Na3OCl (space group Pm-3m, cubic) by HSE06 -> calculated minimum vertical gap between the valence and conduction bands 3.58 eV, bandgap calculated with spin–orbit coupling (SOC) 3.57 eV
Sr2GeP2 (space group P21/c) by HSE06 -> calculated minimum vertical gap between the valence and conduction bands 1.29 eV, bandgap calculated with spin–orbit coupling (SOC) 1.02 eV
Ca2OsO6 (space group P42/mnm) by HSE06 -> calculated minimum vertical gap between the valence and conduction bands 2.02 eV, bandgap calculated with spin–orbit coupling (SOC) 1.93 eV, calculated min. direct gap (incl. SOC) 1.93 eV
RbY(SeO3)Cl2 (space group P-1, triclinic) by GW (G₀W₀@r2SCAN) -> calculated minimum vertical gap between the valence and conduction bands 7.88 eV, VBM quasiparticle weight Z 0.80, QP weight at the CBM 0.83, bandgap calculated with spin–orbit coupling (SOC) 7.78 eV, calculated min. direct gap (incl. SOC) 7.87 eV
K3Ce3ThSe8 (space group R-3m, rhombohedral) by HSE06 -> calculated minimum vertical gap between the valence and conduction bands 3.02 eV
Rb3PaSe4 (space group Cmmm, orthorhombic) by HSE06 -> calculated minimum vertical gap between the valence and conduction bands 2.42 eV, bandgap calculated with spin–orbit coupling (SOC) 1.97 eV, calculated min. direct gap (incl. SOC) 2.19 eV
K3CePu2O9 (space group Cm, monoclinic) by HSE06 -> calculated minimum vertical gap between the valence and conduction bands 2.16 eV
RbInO (space group C2/m, monoclinic) by HSE06 -> calculated minimum vertical gap between the valence and conduction bands 1.71 eV, bandgap calculated with spin–orbit coupling (SOC) 1.11 eV
Na2Tl3I3Br2 (space group I4/mmm) by HSE06 -> calculated minimum vertical gap between the valence and conduction bands 2.92 eV, bandgap calculated with spin–orbit coupling (SOC) 2.56 eV, calculated min. direct gap (incl. SOC) 2.56 eV
ScAsSe (space group Pnma) by r2SCAN -> calculated minimum vertical gap between the valence and conduction bands 0.76 eV
Na2Mn2CrO6 (space group C2, monoclinic) by HSE06 -> calculated minimum vertical gap between the valence and conduction bands 3.06 eV
ordered Na1.5Li0.5NpS3 (space group C2/m, monoclinic) by HSE06 -> calculated minimum vertical gap between the valence and conduction bands 2.57 eV
thallous nitrate-II (space group P3_1, trigonal) by r2SCAN -> calculated minimum vertical gap between the valence and conduction bands 3.55 eV, bandgap calculated with spin–orbit coupling (SOC) 3.36 eV
CsAcSnS3 (space group P2_1/m, monoclinic) by r2SCAN+rVV10 -> calculated minimum vertical gap between the valence and conduction bands 1.46 eV, bandgap calculated with spin–orbit coupling (SOC) 1.32 eV
SbI2Cl (space group Imm2, orthorhombic) by HSE06 -> calculated minimum vertical gap between the valence and conduction bands 2.52 eV, bandgap calculated with spin–orbit coupling (SOC) 2.09 eV, calculated min. direct gap (incl. SOC) 2.31 eV
Fr2TlCeF6 (space group Fm-3m) by HSE06 -> calculated minimum vertical gap between the valence and conduction bands 3.76 eV
Cs2NaVS4 (space group P2_1/m, monoclinic) by r2SCAN+rVV10 -> calculated minimum vertical gap between the valence and conduction bands 1.96 eV
Li2VF4 (space group Imma, orthorhombic) by HSE06 -> calculated minimum vertical gap between the valence and conduction bands 4.56 eV
Ag2SiSe3 (space group Cc, monoclinic) by HSE06 -> calculated minimum vertical gap between the valence and conduction bands 2.19 eV, bandgap calculated with spin–orbit coupling (SOC) 1.98 eV
EuMg2As2 (space group P-3m1, trigonal) by HSE06 -> calculated minimum vertical gap between the valence and conduction bands 1.61 eV
cubic perovskite BTO by HSE06 -> calculated minimum vertical gap between the valence and conduction bands 3.30 eV, bandgap calculated with spin–orbit coupling (SOC) 3.21 eV [experimental value: band gap 3.41 eV (thermal gap from high-temperature equilibrium conductivity (above 600 C), conductivity minimum vs PO2)]
C7H6FNO4 (space group C2/c, monoclinic) by HSE06 -> calculated minimum vertical gap between the valence and conduction bands 4.88 eV, bandgap calculated with spin–orbit coupling (SOC) 4.82 eV
molybdenum pentafluoride (MoF5) (space group C2/m, monoclinic) by HSE06 -> calculated minimum vertical gap between the valence and conduction bands 2.42 eV
ordered RbMg0.5Hg0.5F3 (space group Fm-3m, cubic) by HSE06 -> calculated minimum vertical gap between the valence and conduction bands 5.15 eV, bandgap calculated with spin–orbit coupling (SOC) 5.04 eV, calculated min. direct gap (incl. SOC) 5.04 eV